Cd3MgS3Se (space group Amm2, orthorhombic) / r2SCAN / hole effective mass mh* harmonically averaged over directions: 0.396 m_0 / median optical transition energy: 6.215 eV
Ba5Bi2O2 (space group P4/mmm, tetragonal) / SCAN / effective mass of electrons: 0.18 m_0
AsCdPPd5Y (space group P4mm, tetragonal) / r2SCAN / ΔEf: -0.76 eV atom⁻¹
In4SSeTe4 (space group Cm, monoclinic), on the lattice of Sb4SSeTe4 / r2SCAN+D3(BJ) (remark: doubtful: the gap is so narrow that the bands may be crossed or inverted) / calculated minimum direct band gap: 0.114 eV
CoPdSi2 (space group Pmc21, orthorhombic), on the lattice of PtPdSi2 / r2SCAN / D(E) averaged from about 0.2 eV below to about 0.2 eV above EF: 0.296 states/eV per atom
lead zinc tungstate (space group Fm-3m, cubic) / HSE12s / calculated minimum direct band gap: 4.037 eV
CuO3Sc (space group R-3c, rhombohedral) / r2SCAN / atomic volume: 9.9 Å³ per atom
Al4Ba2CuIr (space group Amm2, orthorhombic), +1.2% biaxial strain in the (100) plane / r2SCAN / D(E) averaged from about 0.2 eV below to about 0.2 eV above EF: 0.511 states/eV per atom / strain-induced change in total energy: 2.315 meV per atom / average in-plane stress (tensile positive): 1.313 GPa
MgCoCu2B (space group P4/mmm) / r2SCAN / calculated band gap: 0.00 eV
Ta2O5 (space group Pmmn), +0.5% uniaxial strain along [100] / PBEsol / largest Ta–ligand distance in the first coordination shell: 2.190 Å / average strain perpendicular to the loading direction: -0.143 %
PdCuSn4 (space group P4/mmm), +1.5% uniaxial strain along [001] / HSE06 / D(E) averaged from about 0.2 eV below to about 0.2 eV above EF: 0.335 states/eV per atom / strain-induced change in total energy: 1.472 meV per atom / uniaxial stress (tension positive): 1.384 GPa
MgPb2Te4Zn (space group I-4, tetragonal) / r2SCAN / calculated minimum direct band gap: 1.700 eV